First-principles data

Within r²SCAN+rVV10, CdInAsTe (#26) is found to have a V/N of 31.1 Å3/atom.
RbCuHfS3 (#63) was studied in HSE06 hybrid DFT, where its V/N equals 22.7 Å3/atom.
Within DFT (PBEsol), Ta3CrC4 (#221) is found to have a V/N of 10.5 Å3/atom.
Bi2TeS2 (#150) was studied in rev-vdW-DF2, where its V/N equals 30.2 Å3/atom.